DFT results

According to r2SCAN, the point defect Cr(Zn) in kesterite Cu2ZnSnS4 (substituted fraction x = 1/4) has a calculated energy of the lowest unoccupied state relative to the highest occupied state of 0.000 eV.
According to rev-vdW-DF2, Ta5Ru (110) (P4/mmm) (6.8 Å thin film) has an electronic density of states near the Fermi level (within about 0.2 eV) of 1.300 states/eV per atom.
At the r2SCAN level, ordered Sr0.5Ca0.5Te2 (P4/nbm) shows a harmonic average of the effective mass of holes over crystal directions of 0.341 mₑ.
At the HSE06+D3 level, In2GaTeSe2 (Cm) shows a mean atomic volume of 31 Å^3/atom.